Calculations on Mg2Cu2HfSiO8 (space group C2/m, no. 12) with r2SCAN yield a calculated band-gap energy of 0.19 eV.
With HSE06, we obtain for L12 Ag3In a density of states within about 0.4 eV of the Fermi energy of 0.263 states/eV per atom.
Calculations on Pb substituting for Sb in Zr6PtSb2 (space group P31m) (1 in 12) with r2SCAN yield a substitutional energy of 1.32 eV.
Calculations on a substitutional Cr impurity at the Mo site (Cr(Mo)) (site 1 of 2) in Nb4WMo3 (space group P4/mmm, no. 123) (1 out of 12) with r2SCAN yield a density of states within about 0.4 eV of the Fermi energy of 0.712 states/eV per atom.
Calculations on Zn3HgGe2Te8 (space group C2, no. 5) with PBEsol yield a mass per unit volume of 6.258 g/cc, an average nearest-neighbor distance ⟨dNN⟩ of 2.632 Å, a unit-cell edge length a of 8.405 Å, a b of 11.73 Å, a c-axis lattice parameter of 8.414 Å and a conventional unit cell angle β of 90.04 degrees.
With PBEsol, we obtain for a substitutional Ga impurity at the Pb site (Ga(Pb)) (site 2 of 4) in Pb4Cd2SnTe7 (space group Cm, no. 8) (1 out of 12) a substitutional energy of 0.54 eV.
With HSE06, we obtain for La4Rh (space group I4_1/amd, no. 141) a density of states within about 0.4 eV of the Fermi energy of 0.937 states/eV per atom.
With GFN1-xTB (tight binding), we obtain for NbMo3S3Se5 (space group Cm) (remark: doubtful: it relaxed to a cell whose proportions differ from the given one's by over 8%) a density of states within about 0.4 eV of the Fermi energy of 0.407 states/eV per atom.
Calculations on a neutral O interstitial defect (O(i)) in La3Zn8In3 (space group C2/m, no. 12) (28-site supercell) with PBEsol yield a density of states within about 0.4 eV of the Fermi energy of 0.460 states/eV per atom.
Calculations on Al substituting for Pd (next to 4 Co, 5 Ni and 3 Pd) in Co2Pd3Ni3 (space group Cm) (1 in 9) with PBEsol yield a substitutional energy of -1.73 eV.
With PET-MAD-S 1.6 (machine-learned potential), we obtain for a neutral Se-on-S antisite (site 3 of 3) in Ge8S3Se4Te (space group Pm) (32-atom cell, from the pure elements) (remark: doubtful: it includes the strain energy of another functional's geometry) a formation energy of 0.13 eV.
Calculations on CoNi5Cu4 (space group P4/mmm) with MACE-MPA-0 (machine-learned potential) yield a V/N of 11.4 Å^3/atom.
Calculations on a (100) slab of UFe2CSi (space group Cmcm, no. 63) (t_film = 7.3 Å) with MACE-MPA-0 (machine-learned potential) yield an E_surf of 2.10 J/m2.
Calculations on a substitutional As impurity at the Ge site (As(Ge)) in La2Rh3Ge (space group R-3m, no. 166) (1 out of 4) with HSE06 yield a density of states within about 0.4 eV of the Fermi energy of 0.397 states/eV per atom.
Calculations on a 2D sheet of CdI2-type CoBr2 (thickness 1 layer) with mTASK yield a VBM depth below vacuum of 6.63 eV.
With PBEsol, we obtain for a (100) slab of TaNiSi (space group Pnma, no. 62) (t_film = 6.2 Å) a density of states within about 0.2 eV of the Fermi energy of 0.938 states/eV per atom.
Calculations on a (001) slab of Ta2PtPd4 (space group C2/m, no. 12) (t_film = 12.6 Å) with LDA yield a calculated band-gap energy of 0.00 eV.
With r2SCAN, we obtain for AgAlSe2O8 (space group C2/m, no. 12) a formation energy of -1.19 eV per atom.
With r2SCAN, we obtain for a neutral Br vacancy (V(Br)) (5-fold site) in KSnFBr2 (space group P2_1/m, no. 11) (30-atom supercell, elemental reference states) (remark: doubtful: it includes the strain energy of another functional's geometry) a formation energy of 3.01 eV.
With PBEsol, we obtain for a substitutional Ti impurity at the Co site (Ti(Co)) in L12-ordered CoPt3 (1 out of 8) a unit-cell edge length a of 3.840 Å, an average distance from the impurity site to the 12 nearest atoms of 2.721 Å and a relative change in volume per atom of 0.759 %.
Calculations on ZrTiGe (space group Ima2, no. 46) with AM05 (remark: doubtful: it includes the strain energy of another functional's geometry) yield a ΔH_mix relative to Zr2Ge (I4/mcm) and Ti2Ge (I4/mcm) of 39.82 meV atom⁻¹.
Calculations on TaNb2WS8 (space group P-6m2, no. 187) with HSE06+D3(BJ) yield a density of states within about 0.4 eV of the Fermi energy of 0.433 states/eV per atom.
Calculations on Ni4CuSe8 (space group F-43m, no. 216) with SevenNet-0 (machine-learned potential) yield a longitudinal wave velocity of the polycrystalline aggregate of 3.437 km s⁻¹, a transverse wave speed cT in a polycrystalline solid of 1.413 km s⁻¹ and a Debye temperature ΘD from the average sound velocity of 176.7 K.
Calculations on a (10-10) slab of La3FeGa3Ge2 (space group P-62m, no. 189) (t_film = 12.3 Å) with HSE06 (remark: doubtful: it includes the strain energy of another functional's geometry) yield an E_surf of 0.91 J/m2.